DFT (r2SCAN) predicts that tetragonal CuAgAu2 in #123 has a phonon energy ħω below which 50% of the resistivity ρ(77 K) arises of 9.3 meV.
DFT (r2SCAN) gives ThCu2 in P6/mmm a phonon energy ħω below which 50% of the resistivity ρ(77 K) arises of 9.9 meV.